Simulation summary

VN in P-6m2, Cd on N's site, rich limits set by the pure elements or spontaneous vacancies, ignoring other compounds / RPBE on r2SCAN geometries (remark: not checked against measurements; a structure wasn't relaxed in its final electronic state) / solution energy of Cd under V-rich conditions, relative to bulk Cd: 10.21 eV / solution energy of Cd under N-rich conditions, relative to bulk Cd: 12.16 eV
S-doped InN (P63mc, 6.25% of N sites substituted, 2.0×10²¹ cm⁻³), periodic array of neutral dopants, at the undoped r2SCAN lattice, no spin-orbit coupling / r²SCAN (remark: not checked against measurements) / band velocity at the Fermi surface normalized to the undoped band's (corrected for the dopant array's band folding): 1 / Bloch character of the unfolded band at the Fermi energy: 93 % / fraction of the band's weight on sulfur at the Fermi surface: 1.7 % / site-projected band weight at the Fermi surface (replaced atom, before doping): 3.7 %
the reaction Rh(EtCp)(CO)2* + O* → Rh(EtCp)(CO)* + CO2* on Rh(111) precovered with 7.6 O per nm², 1.57 nm² cell / RPBE//rev-vdW-DF2 (remark: the layer has a lower arrangement that the search missed; the layer rearranges into a higher form than its reference, and a lower one may exist; the search may have missed a lower arrangement of the layer; the clean surface's cell may differ in width) / ΔE<sub>a</sub>,app (covered − clean), with gas-phase reference states: 1.86 eV
diffusion of the pair of substitutional Ag and a vacancy on Al sites in bulk Al3Sc / r²SCAN (remark: this method missed its lab check) / energy barrier for migration: 1.11 eV
vacancy of Mo beside O on Te's site in free-standing monolayer 2H-MoTe2 / HSE (remark: the defect holds the carrier little better than the perfect sheet does; a charge is only barely stable; such values missed their lab check) / trap level E<sub>t</sub> − E<sub>v</sub> (-/2-): 1.50 eV / trap depth E<sub>c</sub> − E<sub>t</sub> (-/2-): 0.07 eV / (-1/-2) charge transition level relative to the vacuum level: -3.72 eV
hexagonal La<sub>2</sub>O<sub>3</sub>, Bi<sub>La</sub> defect, net spin 0 μB at charge +2 and 1 μB at charge +1 / DD-r2SCAN (remark: one charge is never the lowest (negative U); such values missed their lab check) / relaxation energy in charge state +2, from the equilibrium geometry of charge state +1: 2.01 eV / relaxation energy in charge state +1, from the equilibrium geometry of charge state +2: 1.70 eV
gas-phase reaction of Al(CH<sub>3</sub>)<sub>2</sub>Cl with CH<sub>3</sub>CH(CH<sub>3</sub>)OH to form Al(CH<sub>3</sub>CH(CH<sub>3</sub>)O)(CH<sub>3</sub>)Cl by proton transfer and CH<sub>4</sub> elimination / transition-state theory with Eckart tunneling on ωB97M-V//ωB97X-D3(BJ) (remark: this method missed its lab check on rates; overstated, as the saddle lies below the reactants) / high-pressure-limit log₁₀(reaction efficiency per collision) at 100 °C: -3.1 / high-pressure-limit log₁₀(reaction efficiency per collision) at 200 °C: -3.8 / high-pressure-limit log₁₀(reaction efficiency per collision) at 300 °C: -4.2 / high-pressure-limit log₁₀(reaction efficiency per collision) at 400 °C: -4.5
thermal ALD of Ru on Ru(10-15) from Ru(EtCp)(dmpd), then O3, doses: 10 Pa for 2 s then 100 Pa for 10 s, with 5 s purges, dmpd: 2,4-dimethylpentadienyl / a mean-field microkinetic model on RPBE//rev-vdW-DF2 (worse than guessing on published processes) (remark: this model missed its lab check; every site acts as a step edge in the model; the precursor already loosens a ligand as it lands; the model has no sink for the precursor's carbon, so any that stays limits growth; saturation is unsure, as dense layers rebuild the surface; no growth of Ru, with solid RuO2 favoured; that may be false, as this functional puts deposition too far uphill) / net Ru growth per cycle at 100 °C: 0.00 atoms/nm²
2-atom Ag cluster on β-Si<sub>3</sub>N<sub>4</sub>(10-10) with 4.5 NH<sub>2</sub> and 4.5 NH per nm², lowest flat-lying form / r2SCAN+rVV10 (remark: may include a change of the surface itself) / shortest Ag-Ag bond length in the cluster: 2.59 Å / nearest-neighbor distance to a surface N atom: 2.33 Å / net Bader charge of the cluster: -0.10 e / net spin magnetization of the cluster by Hirshfeld partitioning: 0.0 Bohr magnetons / cluster adhesion energy referenced to the unrelaxed gas-phase cluster in its supported shape (positive means bound): 1.84 eV
aqueous-phase oxidation by H<sub>2</sub>O<sub>2</sub> of the Si-H bond in silicon modeled as a Si(SiH<sub>3</sub>)<sub>3</sub>-H cluster, 1 further explicit water, etchant at 1 mol/L, multistep oxidation / ωB97M-V/SMD//B3LYP-D4 (remark: this method missed its lab check) / activation free energy at 25 °C (largest rise from the reactants or any earlier minimum): 157.7 kJ mol⁻¹ / common logarithm of the transition-state theory (TST) rate per bond per second in 1 molar etchant at 25 °C: -14.8 / log10 k<sub>Eyring</sub> (second order, per bond, k in L mol⁻¹ s⁻¹, dilute limit, 25 °C): -14.8
wurtzite GaN in P63mc, Ca on Ga's site next to Ge on Ga's site, in its lowest form at each charge / r²SCAN (remark: not checked against measurements) / algebraically smallest eigenvalue of P<sub>ij</sub>, the elastic dipole tensor, in the 0 charge state (positive if the crystal expands): 10.4 eV / intermediate eigenvalue of the elastic dipole tensor in charge state 0 (positive for lattice expansion): 12.8 eV / elastic dipole tensor, max. principal value (q = 0, > 0 for expansion): 13.1 eV
silicon vacancy near the interface of HfO<sub>2</sub>/SiO<sub>2</sub> on the (001) surface of Si, 7.2 Å into the Si from interface 1, the upper (001) face of Si against SiO2, at a site bonded to 4 Si / HSE (remark: one site in one model; one charge is only metastable; a nearby site is lower; a lower state of another sort isn't counted; this method missed its lab check) / vertical transition level relative to the Si valence band maximum, q = +2 → +1: 0.03 eV / Franck-Condon relaxation energy in charge state +1 after the vertical transition from +2: 0.15 eV / vertical transition level relative to the Si valence band maximum, q = +1 → +2: -0.30 eV / Franck-Condon relaxation energy in charge state +2 after the vertical transition from +1: 0.18 eV / mass-weighted structural difference between the equilibrium geometries in charge states +2 and +1: 2.2 amu^½ Å